Task: estimate the PBEsol result for Au1 Fe2 Ga4 Pt1 Rh8 (space group I4/mmm).
Answer: E_mix (ref. FeRh₄AuGa₂ and FeRh₄PtGa₂, both P4/mmm) 1.966 meV per atom, Poisson's ratio (Voigt–Reuss–Hill average) 0.353, longitudinal sound velocity vl (polycrystalline) 5.149 km/s, vt (polycrystal) 2.456 km/s and ΘD (elastic) 343.7 K